Calculated properties

formula & space group & system & functional & remark & total spin moment per cell [Bohr magnetons] & maximum spin magnetic moment on a single atom [Bohr magnetons] \\
\hline
Ba$_{2}$SrB$_{2}$O$_{6}$ & C2/m, #12 & neutral Ba vacancy defect (VBa), periodic cell with 33 atoms & r²SCAN+D4 & - & 2 & 0.174 \\
InVO$_{4}$ & Cmcm, #63 & Al dopant on a vanadium site ($\mathrm{Al_{V}}$), 1 of 6 replaced & r²SCAN & - & 2 & 0.746 \\
Ca$_{2}$Al$_{2}$Se$_{5}$ & P$\bar{3}$m1, #164 & P dopant on a Se site (PSe) (6-fold site), 1 of 20 replaced & r²SCAN+D4 & doubtful: the moment doesn't fit the electron count, so bands are partly filled on this k-mesh & 0.778 & 0.227 \\
ScRhZn$_{4}$ & F$\bar{4}$3m, #216 & neutral antisite Sc on the Rh sublattice (ScRh), periodic cell with 24 atoms & optB86b-vdW & doubtful & 0.370 & 0.101 \\